| Compound | Symmetry | System | Functional | Harmonic mean of the directional hole effective masses [m_0] |
|---|---|---|---|---|
| marcasite-type FeP₂ | Pnnm, No. 58 | - | DFT-r2SCAN | 1.679 |
| InAl₂N₃ | Immm, No. 71 | using the GaAl₂N₃ cell parameters | DFT-PBE | 0.690 |